crystal; space group; system; method; remark; result
Sc2MoO6; P321; (10-10) surface; HSE06, as a correction to r2SCAN; a learned potential puts a cut that couldn't be used 0.10 J/m² lower; "IP (HSE06) 9.18 eV; HSE06 electron affinity 5.52 eV"
(010)-oriented Te2SeO7 surface; Pmn21, no. 31; -; HSE06, as a correction to r2SCAN+rVV10; -; "IP (HSE06) 8.96 eV; electron affinity χ of the lowest-energy surface calculated with HSE06 4.36 eV"